Computed values

| Compound | Symmetry | System | Theory | Remark | Result |
|---|---|---|---|---|---|
| OH-terminated α-cristobalite SiO2(101) bearing 4.9 single Si–OH groups per square nanometer | - | O atom (in C13H17O4Zr; bonded to C and O; accepting an H bond from O; one of 2 alike) of the adsorbed product of the step O-Zr(MeCp)2(OMe)* + O3 → O-Zr(MeCp)(OMe)(MeCpO3)* (earlier: Zr(MeCp)2Me(OMe) binds at O-H and loses Me as CH4), areal coverage of 0.61 per square nanometer | r²SCAN on r²SCAN+rVV10 geometries | the product may have lower forms | ground-state q_Bader(O) -0.58 e |
| clean monoclinic ZrO2(-111) slab | - | surface O atom (bonded to 3 Zr, and to Si of the adsorbate; 0.4 Å below the adsorbate-free surface's top heavy atom) beside intact adsorbed Si(OEt)4, areal coverage of 0.75 per square nanometer | r²SCAN on r²SCAN+rVV10 geometries | - | ground-state q_Bader(O) -1.47 e; final-state partial charge on O from Bader analysis, including the charge of the core hole -0.89 e |
| m-HfO2 | - | Sn_Hf-Zr_Hf, charge state -2 | DFT (r2SCAN) | - | Q_O (Bader, single atom at r = 3.0 Å from the defect centre) -1.30 e; Q_Hf (Bader, single atom at r = 3.1 Å from the defect centre) 2.62 e; Q_O (Bader, single atom at r = 3.2 Å from the defect centre) -1.33 e; Q_O (Bader, single atom at r = 3.5 Å from the defect centre) -1.34 e; Q_O (Bader, single atom at r = 3.8 Å from the defect centre) -1.36 e; Q_O (Bader, single atom at r = 4.0 Å from the defect centre) -1.33 e |
| bixbyite Y2O3 | - | Ge_Y-H_i, charge 0, on the Y site with 6 O at 2.28 Å, atom: O with 1 H at 1.00 Å and 3 Y at 2.27 to 2.39 Å, 1.0 Å from the defect | DFT (r2SCAN) | - | O Bader charge q (ground state) -1.40 e; Δq_Bader(O) relative to the pristine bulk 0.07 e |
| hexagonal La2O3 | P-3m1 | Sr_La-Y_La, charge state -1 | DFT (r2SCAN) | - | Q_O (Bader, single atom at r = 1.3 Å from the defect centre) -1.40 e; Q_O (Bader, single atom at r = 1.9 Å from the defect centre) -1.46 e; Q_O (Bader, single atom at r = 3.0 Å from the defect centre) -1.39 e; ⟨q_Bader⟩ over 2 O atoms at 3.1 Å from the defect centre -1.38 e; Q_O (Bader, single atom at r = 3.2 Å from the defect centre) -1.38 e; Q_La (Bader, single atom at r = 3.2 Å from the defect centre) 2.09 e |
| hydroxylated wurtzite-phase ZnO(10-10) carrying 3.0 terminal and 3.0 bridging OH with 3.0 co-adsorbed H2O per nm² | - | surface O atom (bonded to Zn, and to Si of the adsorbate; accepting 2 H bonds from O; 0.1 Å above the adsorbate-free surface's top heavy atom) beside the adsorbed product of the step O-H* + Si2Cl6 → O-Si(SiCl3)Cl2* + HCl (SiCl3 = trichlorosilyl), areal coverage of 0.75 per square nanometer | r²SCAN on r²SCAN+rVV10 geometries | the product may have lower forms | ground-state q_Bader(O) -1.50 e; final-state partial charge on O from Bader analysis, including the charge of the core hole -0.88 e |
| β-Ga2O3 | - | Hf_Ga-O_i, charge +1, Ga position with CN 6 and d(Ga–O) = 1.94–2.07 Å, plus O position with CN 3 and d(O–Ga) = 1.84–1.94 Å | DFT (r2SCAN) | - | ⟨q_Bader⟩ over 2 O atoms at 2.9 Å from the defect centre -1.27 e; Q_Ga (Bader, single atom at r = 3.0 Å from the defect centre) 1.99 e; Q_O (Bader, single atom at r = 3.1 Å from the defect centre) -1.33 e; ⟨q_Bader⟩ over 2 O atoms at 3.7 Å from the defect centre -1.29 e; Q_Ga (Bader, single atom at r = 3.9 Å from the defect centre) 2.00 e; Q_O (Bader, single atom at r = 4.8 Å from the defect centre) -1.30 e |